First-principles data

Crystal  Space group  Functional  Result
PtPd$_{4}$Mn  Cmmm  r²SCAN  field gradient's asymmetry (Mn) 0.05; field gradient Vzz (Pt) 3.16 ×10²¹ V/m²; field gradient's asymmetry (Pt) 0.65
AuLiCl$_{4}$  C2/c  r²SCAN  field gradient's asymmetry (Li) 0.24; field gradient Vzz (Au) 1.55 ×10²¹ V/m²; field gradient's asymmetry (Au) 0.46